DFT results

outward diffusion of H at the Ru/Si-terminated CsCl-type RuSi(110) surface, 1.4 H atoms/nm², from its most stable site 2.15 to 4.3 Å deep to that up to 2.15 Å deep, no tunneling | rev-vdW-DF2 + harmonic transition-state theory (remark: not checked against measurements) | log10 of the rate constant in s⁻¹ (200 °C) 11.6 | log10 of the rate constant in s⁻¹ (300 °C) 11.9 | log10 of the rate constant in s⁻¹ (400 °C) 12.1
gas-phase reaction Al(dmap)Cl2 → Al(CH3)Cl2 + CH3N(CH3)CH2CHO, dmap: 1-dimethylamino-2-propoxide | transition-state theory on r2SCAN-D4//PBE0-D3(BJ) with Lindemann falloff (remark: the same calculation in ωB97M-V missed its lab check on main-group rates; the saddle lies below the separated products) | log10 of the rate constant in s⁻¹ (300 °C, in 100 Pa of N2) -11.3